A Sb-on-Te substitution in ordered SnS1.5Te0.5 (P3m1, no. 156) (substituted fraction x = 1/4) was studied in TM, where its density of states within about 0.4 eV of the Fermi level equals 0.253 states/eV per atom. Zr substituting for Ta in TaW7 (P4/mmm) (1 in 4) was studied in PBEsol, where its density of states within about 0.4 eV of the Fermi level equals 0.405 states/eV per atom. Within MS-PBEl, Al3 Cu1 Rh2 (P2/m, no. 10) (remark: doubtful: the cells may differ in a second way, such as a distortion that only some of them made, so their differences needn't come from the stated change) is found to have a density of states within about 0.4 eV of the Fermi level of 0.379 states/eV per atom. Within r2SCAN, a neutral vacant Ru site (site 3 of 3) in Ir1 Ru7 Si8 (Fmmm, no. 69) (simulation box of 32 atoms) (remark: doubtful) is found to have a density of states within about 0.4 eV of the Fermi level of 0.170 states/eV per atom.